| Crystal | Space group | Method | Remark | v<sub>t</sub> (polycrystal) [km/s] | Debye temperature from elastic wave velocities [K] |
|---|---|---|---|---|---|
| CrRu2Pb | R-3m | DFT (PBEsol) | - | 2.743 | 368.4 |
| Ca<sub>4</sub>Sn<sub>2</sub>Se<sub>5</sub>S | C2 | PET-OMAD-S (machine-learned potential) | - | 2.559 | 288.1 |
| strontium cadmium copper oxide SrCdCu<sub>4</sub>O<sub>6</sub> | Pmm2 | DFT (PBEsol) | - | 2.150 | 310.4 |
| cesium sodium hydride CsNa<sub>2</sub>H<sub>3</sub> | Immm | DFT (LDA) | - | 2.134 | 268.9 |
| Ti2Al5Ag | Amm2 | EAM (force field) | - | 2.317 | 300.2 |
| barium rhenium hydride Ba<sub>2</sub>ReH<sub>7</sub> | Cm | DFT (PBEsol) | - | 1.496 | 208.4 |
| BaAg2SiS4 | I222 | DFT (PBEsol) | - | 1.987 | 236.1 |
| scandium zirconium nitride ScZr<sub>2</sub>N | Cmmm | hybrid DFT (HSE06) | - | 2.441 | 311.4 |
| strontium calcium ruthenium hydride SrCaRuH<sub>6</sub> | F-43m | DFT (PBEsol) | - | 3.039 | 451.3 |
| calcium platinum oxide Ca<sub>2</sub>PtO<sub>4</sub> | Cmmm | DFT (PBEsol) | - | 3.021 | 414.1 |
| KRbLaBiSe<sub>4</sub> | P2/m | PET-MAD-S 1.6 (machine-learned potential) | - | 1.936 | 200.8 |
| Al4As3Sb | R3m | DFT (PBEsol) | - | 3.050 | 348.7 |
| Cd<sub>2</sub>Hg<sub>2</sub>SSe<sub>3</sub> | Pm | Stillinger-Weber (force field) | - | 1.951 | 215.8 |
| AlInSi<sub>2</sub>O<sub>7</sub> | C2 | DFT (r2SCAN) | - | 4.020 | 609.5 |
| Cd<sub>2</sub>Hg<sub>4</sub>SeS<sub>5</sub> | Cm | MACE-MPA-0+D3(BJ) (machine-learned potential) | - | 1.357 | 153.4 |
| SrCaS6 | P-4 | PET-OMAD-S (machine-learned potential) | - | 2.857 | 346.8 |
| W2IrPt | Cmmm | DFT (r2SCAN) | - | 2.998 | 401.6 |
| Ga<sub>2</sub>Al<sub>4</sub>N<sub>5</sub>As | Cm | DFT (PBEsol) | - | 4.165 | 598.4 |
| Mg2ZnCd3Se4Te2 | P1 | PET-OMAD-S (machine-learned potential) | - | 1.702 | 186.8 |
| InBPAs | Pmm2 | DFT (r2SCAN) | - | 3.247 | 402.3 |
| Ba<sub>4</sub>Te<sub>3</sub>O | Pm-3m | DFT (PBEsol) | - | 1.968 | 193.6 |
| MnRuZn<sub>4</sub> intermetallic | P4/mmm | DFT (r2SCAN) | doubtful: it relaxed to a cell whose proportions differ from the given one's by over 8% | 2.314 | 320.5 |
| titanium cobalt hydride Ti<sub>2</sub>CoH<sub>2</sub> | I4/mmm | DFT (PBEsol) | - | 3.379 | 537.3 |
| Ca<sub>2</sub>Zn<sub>3</sub>Se<sub>3</sub>TeS | Cm | DFT (PBEsol) | - | 1.942 | 222.2 |